Simulation summary

Within r2SCAN, C15 Al2Sc (Fd-3m) (remark: not checked against measurements) is found to have a Drude plasma frequency squared, (ħω_p,D)² of 17.4 eV².